Q: What does PET-OMAD-S+D3(BJ) (machine-learned potential) give for Cu2GaAlTe4 in I-42m?
A: The min. optical phonon freq. at Γ (imag. as negative) is 48.13 cm⁻¹, the average κ<sub>L</sub> at 300 K is 10.08 W/(m·K), the 300 K lattice thermal conductivity (LTC) transverse to the c axis is 10.64 W/(m·K), the κ<sub>L</sub>,c(300 K) is 8.951 W/(m·K) and the direction-averaged lattice contribution to the thermal conductivity at 300 K with every element isotopically pure is 10.34 W/(m·K).

Q: What does DFT (PBEsol) give for CrFe<sub>4</sub>Co in F-43m (remark: doubtful)?
A: The min. optical phonon freq. at Γ (imag. as negative) is 94.36 cm⁻¹.

Q: What does PET-OMat-S (machine-learned potential) give for LuPtGe<sub>3</sub> in I4mm?
A: The min. optical phonon freq. at Γ (imag. as negative) is 17.59 cm⁻¹.

Q: What does DFT (PBEsol) give for AgIn2NiBiSb in C2 (at 8 GPa)?
A: The min. optical phonon freq. at Γ (imag. as negative) is 47.33 cm⁻¹.

Task: estimate the DFT (PBEsol) result for W<sub>2</sub>HfSi<sub>2</sub>C<sub>5</sub> in P3m1.
Answer: min. optical phonon freq. at Γ (imag. as negative) -26.02 cm⁻¹

Task: estimate the DFT (PBEsol) result for AgCNS in Pnnm (+1.5% biaxial strain in the (001) plane).
Answer: min. optical phonon freq. at Γ (imag. as negative) 18.63 cm⁻¹

Task: estimate the GFN1-xTB (tight binding) result for Sn5Ge4Si in Imm2.
Answer: min. optical phonon freq. at Γ (imag. as negative) 16.88 cm⁻¹

Task: estimate the DFT (PBEsol) result for beta-BaZrP<sub>2</sub>O<sub>8</sub>.
Answer: min. optical phonon freq. at Γ (imag. as negative) -45.41 cm⁻¹, mean high-frequency relative permittivity 3.161, long-wavelength index of refraction (isotropic average) 1.778 and signed birefringence (n<sub>ε</sub> − n<sub>ω</sub>) -0.008

Q: What does rVV10 give for Ga<sub>2</sub>Al<sub>2</sub>Te<sub>5</sub>Se in Cm?
A: The min. optical phonon freq. at Γ (imag. as negative) is 33.19 cm⁻¹.

Task: estimate the DFT (PBEsol) result for Nb<sub>4</sub>VC<sub>2</sub>N<sub>3</sub> in P-6m2.
Answer: min. optical phonon freq. at Γ (imag. as negative) 98.62 cm⁻¹, basal-plane resistivity due to electron-phonon scattering at 300 K 25.56 uOhm cm, phonon resistivity ρ<sub>ph</sub> parallel to c at T = 300 K 361.1 uOhm cm, electron-phonon coupling parameter 0.403 and electron mean free path at 300 K 4.368 nm

Q: What does DFT (PBEsol) give for KNaPb2Br6 in R3 (+1.6% uniaxial strain along [1-100])?
A: The min. optical phonon freq. at Γ (imag. as negative) is 37.29 cm⁻¹, the mean high-frequency relative permittivity is 4.243 and the long-wavelength index of refraction (isotropic average) is 2.060.

Q: What does DFT (r2SCAN) give for In<sub>5</sub>AlP<sub>4</sub>Sb<sub>2</sub> in P3m1 (+1.5% uniaxial strain along [1-100], other dimensions held)?
A: The min. optical phonon freq. at Γ (imag. as negative) is 27.14 cm⁻¹.

Q: What does hybrid DFT (HSE06) give for YMoN<sub>3</sub> in Ama2?
A: The min. optical phonon freq. at Γ (imag. as negative) is 79.19 cm⁻¹.

Q: What does PET-OMat-S+D3(BJ) (machine-learned potential) give for Ga<sub>4</sub>Te<sub>3</sub>Se in Pm?
A: The min. optical phonon freq. at Γ (imag. as negative) is 42.65 cm⁻¹.

Q: What does DFT (PBEsol) give for L12 CrNi<sub>3</sub>?
A: The min. optical phonon freq. at Γ (imag. as negative) is 219.0 cm⁻¹.

Q: What does SevenNet-0 (machine-learned potential) give for CdMg<sub>5</sub>S<sub>4</sub>Te<sub>2</sub> in P3m1?
A: The min. optical phonon freq. at Γ (imag. as negative) is 29.04 cm⁻¹.

Task: estimate the hybrid DFT (HSE06) result for NiIn<sub>2</sub> in I4/mcm.
Answer: min. optical phonon freq. at Γ (imag. as negative) 81.36 cm⁻¹

Q: What does DFT (PBEsol) give for In<sub>4</sub>Al<sub>3</sub>P<sub>6</sub>As in Cm?
A: The min. optical phonon freq. at Γ (imag. as negative) is 55.91 cm⁻¹, the mean high-frequency relative permittivity is 10.02 and the long-wavelength index of refraction (isotropic average) is 3.165.

Q: What does HISS give for wolframite-type ZnWO<sub>4</sub>?
A: The min. optical phonon freq. at Γ (imag. as negative) is 91.17 cm⁻¹.

Task: estimate the DFT (r2SCAN) result for Mg2HgZnTe4 in Pmm2 (+1.6% biaxial strain in the (100) plane).
Answer: min. optical phonon freq. at Γ (imag. as negative) 27.49 cm⁻¹

Q: What does DFT (PBEsol) give for TaNb<sub>5</sub>N<sub>3</sub> in Cm?
A: The min. optical phonon freq. at Γ (imag. as negative) is 135.8 cm⁻¹, the electron-phonon coupling parameter is 0.383 and the electron mean free path at 300 K is 5.775 nm.

Q: What does DFT (PBEsol) give for Ca<sub>2</sub>OTe in P4/nmm?
A: The min. optical phonon freq. at Γ (imag. as negative) is 58.94 cm⁻¹, the mean high-frequency relative permittivity is 5.881 and the long-wavelength index of refraction (isotropic average) is 2.425.

Task: estimate the SOGGA result for InGa4AlSb6 in P3m1 (-4.5% uniaxial strain along [11-20]).
Answer: min. optical phonon freq. at Γ (imag. as negative) 24.14 cm⁻¹

Task: estimate the PET-MAD-S 1.6 (machine-learned potential) result for L12 TaCo<sub>3</sub> in Pm-3m (+0.75% biaxial strain in the (001) plane).
Answer: min. optical phonon freq. at Γ (imag. as negative) 172.9 cm⁻¹

Task: estimate the MACE-MPA-0 (machine-learned potential) result for Sc<sub>2</sub>MoZn in P4/mmm.
Answer: min. optical phonon freq. at Γ (imag. as negative) 80.56 cm⁻¹

Task: estimate the DFT (r2SCAN) result for TiIrCoAl in F-43m (at 8 GPa).
Answer: min. optical phonon freq. at Γ (imag. as negative) 207.2 cm⁻¹

Task: estimate the DFT (r2SCAN) result for CsSr<sub>2</sub>Nb<sub>3</sub>O<sub>10</sub> in P4/mmm.
Answer: min. optical phonon freq. at Γ (imag. as negative) -34.06 cm⁻¹, mean high-frequency relative permittivity 4.278, long-wavelength index of refraction (isotropic average) 2.068 and signed birefringence (n<sub>ε</sub> − n<sub>ω</sub>) -0.137

Task: estimate the DFT (r2SCAN) result for CsCu<sub>2</sub>BiCl<sub>6</sub> in R-3 (-2% uniaxial strain along [0001]).
Answer: min. optical phonon freq. at Γ (imag. as negative) 23.79 cm⁻¹, mean high-frequency relative permittivity 3.322, long-wavelength index of refraction (isotropic average) 1.823 and signed birefringence (n<sub>ε</sub> − n<sub>ω</sub>) -0.314

Q: What does r²SCAN+D3(BJ)-ATM give for FrLaO<sub>2</sub> in P6<sub>3</sub>/mmc (on the lattice of FrYO2)?
A: The min. optical phonon freq. at Γ (imag. as negative) is 39.48 cm⁻¹, the mean high-frequency relative permittivity is 4.256, the long-wavelength index of refraction (isotropic average) is 2.063 and the signed birefringence (n<sub>ε</sub> − n<sub>ω</sub>) is -0.078.

Q: What does HSE03 give for RuGe<sub>2</sub> in C2/m (at 20 GPa)?
A: The min. optical phonon freq. at Γ (imag. as negative) is 147.8 cm⁻¹.

Q: What does DFT (r2SCAN) give for Ga<sub>2</sub>S<sub>3</sub> in Fddd?
A: The min. optical phonon freq. at Γ (imag. as negative) is -69.60 cm⁻¹.

Q: What does DFT (PBEsol) give for FeSeS in Pmn2<sub>1</sub>?
A: The min. optical phonon freq. at Γ (imag. as negative) is 164.5 cm⁻¹, the average κ<sub>L</sub> at 300 K is 29.93 W/(m·K) and the direction-averaged lattice contribution to the thermal conductivity at 300 K with every element isotopically pure is 33.48 W/(m·K).